{"formula": "SrCu4As2", "sg": "R-3m", "xc": "r²SCAN", "reflectivity at 450 nm [%]": 44, "reflectivity at 550 nm [%]": 49, "reflectivity at 633 nm [%]": 49, "reflectivity at 650 nm [%]": 49}
{"formula": "Ba2Pt4SnAs3", "sg": "#115", "xc": "r²SCAN", "electron occupation of the 5p subshell per barium atom": 6.0, "occupied Ba 5p band centre relative to E_F [eV]": -13.25, "electron occupation of the 5d subshell per platinum atom": 9.1, "occupied Pt 5d band centre relative to E_F [eV]": -3.37, "electron occupation of the 5s subshell per tin atom": 1.6, "occupied Sn 5s band centre relative to E_F [eV]": -7.55}